With diffusion Monte Carlo on cohesion (with LDA's fixed nodes), we obtain for rock-salt barium oxide (Fm-3m) a diffusion Monte Carlo cohesive energy of 5.01 eV per atom. Experiment gives it a cohesive energy of 5.15 eV per atom (from formation heats).
Calculations on CdBe$_2$Se$_3$ (Cc) with DFT-r2SCAN yield a formation energy of -0.84 eV per atom.
Calculations on Gd$_2$HgO$_4$ (C2/m) with DFT-HSE06 yield an average volume per atom of 15.6 Å³/atom.
Calculations on TlY(BO3)2 (R-3) with DFT-HSE06 yield a net spin moment of 0.00 μB per atom.
Calculations on strontium orthostannate (100) (P4$_2$/ncm) with DFT-r2SCAN yield an E$_{surf}$ of 1.11 J/m^2.
Calculations on huebnerite manganese tungstate with DFT-r2SCAN yield a calculated density of 7.35 g/cc, a formation energy ΔE$_{cp}$ relative to the most competing phases of -89 meV per atom and an atomization energy per atom of 6.06 eV per atom. In the lab, MnWO4 (P2/c) shows a density of 7.1 g/cm³ (huebnerite).
With AFQMC on cohesion (with the RPA's size correction), we obtain for Ca2BeN2 (I4/mmm) an AFQMC atomization energy per atom of 4.436 eV per atom and a ratio of the correlation contribution to the total cohesive energy of 40 %.
Calculations on HfSi2O6 (C2/c) with the RPA on the volume (on r²SCAN's orbitals) yield an equilibrium volume V$_0$ within the random phase approximation (RPA) of 12.56 Å³/atom.
Calculations on the (201) surface of Y3Zr2N4 (C2/m) with DFT-r2SCAN yield a work function φ of 2.80 eV.
Calculations on Rb$_2$LiRuH$_6$ (P-3m1) with DFT-r2SCAN yield a formation energy of -0.30 eV per atom.
Calculations on Ti$_2$VPd (P4/mmm) with DFT-r2SCAN yield a bulk elastic modulus of 140 GPa.
With r²SCAN+U, we obtain for Sr$_2$Mn(PO$_4$)(P$_2$O$_7$) (P2$_1$/c) a calculated density of 3.85 g/cc and a formation energy ΔE$_{cp}$ relative to the most competing phases of -7 meV per atom.
With DFT-r2SCAN, we obtain for BaLa$_2$Co (P-3m1) an average volume per atom of 37.0 Å³/atom.
With HSE06+D3, we obtain for zinc indium telluride (I-4) a net spin moment of 0.00 μB per atom.
With DFT-r2SCAN, we obtain for cobalt distannide (I4/mcm) a shear elastic modulus of 67 GPa and a modulus of elasticity of 165 GPa.
Calculations on Ca$_6$N$_3$I$_2$F (P-3m1) with DFT-r2SCAN yield a calculated density of 3.81 g/cc, a formation energy ΔE$_{cp}$ relative to the most competing phases of 26 meV per atom and an atomization energy per atom of 4.17 eV per atom.
With DFT-r2SCAN, we obtain for TaFeGe (Pnma) a formation energy of -0.28 eV per atom.
With DFT-r2SCAN, we obtain for La$_{12}$Ni$_5$In (Immm) (spin polarisation off) a shear elastic modulus of 11 GPa and a modulus of elasticity of 30.1 GPa.
Calculations on ScMnSi$_2$ (Pbam) with DFT-r2SCAN yield an average volume per atom of 14.8 Å³/atom.
Calculations on PrAsTe (210) (Pnma) with DFT-r2SCAN yield an E$_{surf}$ of 0.71 J/m^2.
With DFT-r2SCAN, we obtain for Ru$_4$Al$_3$Ge (Pmmm) a formation energy of -0.63 eV per atom.
Calculations on Ni$_5$O$_4$(AsO$_4$)$_2$ (C2/m) with r²SCAN+DMFT at 600 K, paramagnetic yield a largest DMFT instantaneous local moment m$_{inst}$ along the spin quantisation axis of 1.61 Bohr magnetons, a largest PM-state long-lived site magnetic moment along one axis calculated with DMFT of 1.41 Bohr magnetons and a DMFT bandgap E$_g$ in the PM phase of 0.0 eV.
With HSEsol, we obtain for HfMoSb$_4$ (Cm) a calculated energy band gap of 0.00 eV.
Calculations on Ag8Se (I4/mmm) with DFT-r2SCAN yield a calculated density of 9.76 g/cc, a formation energy ΔE$_{cp}$ relative to the most competing phases of 40 meV per atom, an atomization energy per atom of 2.84 eV per atom and a DOS at E$_F$ of 0.22 per eV per atom.
Calculations on Ba2MgH6 (P-3m1) with DFT-HSE06 yield a calculated energy band gap of 3.88 eV.
Calculations on Bi13O20 (I23) with DFT-HSE06 yield a HSE06 Young's modulus of 71 GPa, a shear elastic modulus of 28 GPa, a bulk modulus (K) of 50 GPa, a modulus of rigidity for the most compliant shear plane and direction of 20.2 GPa and a ν$_{min}$ of 0.086.
Calculations on Zr3GeO8 (I-42m) with AFQMC on cohesion (against r²SCAN) yield an AFQMC correction to the cohesive energy of 0.11 eV per atom.
Calculations on CaAg (Cmcm) (compare: elements) with RPBE yield a RPBE band gap of 0.00 eV.
With r²SCAN+U, we obtain for wurtzite manganese(II) oxide a net spin moment of 0.00 μB per atom.
With r²SCAN, Reuss's bound at 300 K, we obtain for La$_2$NiSnO$_6$ (P2$_1$/c) a bulk modulus in the Reuss approximation at T = 300 K from the r2SCAN meta-GGA of 151.9 GPa.
Calculations on β-yttrium disilicate (110) with DFT-r2SCAN yield an ionization energy of 6.52 eV.
With r²SCAN+U, we obtain for Y$_3$VO$_6$ (Cmc2$_1$) a bulk elastic modulus of 145 GPa.